intermetallic RhCuAg3 in Cm | optB88-vdW | electronic DOS in a window of about ±0.4 eV centered on the Fermi energy 0.647 states/eV per atom | mixing energy relative to RhCu4 and RhAg4 in the I4/m structure 56.10 meV per atom
intermetallic Pd5Pb in C2/m | HISS | V/N 16.0 Å³/atom